First-principles data

- Pd2Sc2Ge(110) surface (C2/c, no. 15), 9.5 Å film: r2SCAN+D3(BJ)+SOC (remark: doubtful: it includes the strain energy of another functional's geometry) specific surface energy 1.9 J m-2
- Au3Pd2Ca2(001) surface (C2/m, no. 12), 12.8 Å film: DFT-r2SCAN specific surface energy 1.1 J m-2